Formula	Space group	Method	Remark	Formation energy from the elements [eV atom⁻¹]
Pt2FeW	No. 139	HSE06	doubtful: it includes the strain energy of another functional's geometry	-0.26